First-principles data

Crystal; Space group; Functional; Remark; Result
CuAg3; P-6m2, hexagonal; PET-OMat-S (machine-learned potential); -; "elastic constant C44 25.25 GPa; VRH Poisson's ratio 0.378; longitudinal sound velocity v_l (polycrystalline) 3.640 km/s; polycrystalline shear wave velocity 1.615 km/s; elastic-constant Debye temperature T_D 213.4 K"
HfZrMoN3; P-6m2, hexagonal; PET-MAD-S 1.6 (machine-learned potential); -; "elastic constant C44 141.2 GPa; VRH Poisson's ratio 0.243; longitudinal sound velocity v_l (polycrystalline) 6.628 km/s; polycrystalline shear wave velocity 3.859 km/s; elastic-constant Debye temperature T_D 572.0 K"
RbYSeTe; R3m, rhombohedral; PET-MAD-S 1.6 (machine-learned potential); -; "elastic constant C44 16.78 GPa; VRH Poisson's ratio 0.230; longitudinal sound velocity v_l (polycrystalline) 3.135 km/s; polycrystalline shear wave velocity 1.856 km/s; elastic-constant Debye temperature T_D 189.0 K"
GeSb2Se4; R-3m, rhombohedral; rVV10; -; "elastic constant C44 27.39 GPa; VRH Poisson's ratio 0.243"
InAl5As3Bi3; P3m1, trigonal; DFT (PBEsol); -; "elastic constant C44 23.43 GPa; VRH Poisson's ratio 0.286; longitudinal sound velocity v_l (polycrystalline) 3.998 km/s; polycrystalline shear wave velocity 2.188 km/s; elastic-constant Debye temperature T_D 238.9 K"
Mn2CrSn; F-43m; DFT (PBEsol); doubtful; "elastic constant C44 101.7 GPa; maximum site-projected spin moment 3.081 Bohr magnetons; VRH Poisson's ratio 0.357"
HfCu3S4; I-42m; PET-MAD-S 1.6 (machine-learned potential); -; "elastic constant C44 22.86 GPa; VRH Poisson's ratio 0.402; longitudinal sound velocity v_l (polycrystalline) 4.402 km/s; polycrystalline shear wave velocity 1.783 km/s; elastic-constant Debye temperature T_D 225.4 K"
CaLaAsSe; R3m, rhombohedral; PET-OMAD-S (machine-learned potential); -; "elastic constant C44 36.55 GPa; VRH Poisson's ratio 0.285; longitudinal sound velocity v_l (polycrystalline) 4.101 km/s; polycrystalline shear wave velocity 2.248 km/s; elastic-constant Debye temperature T_D 247.1 K"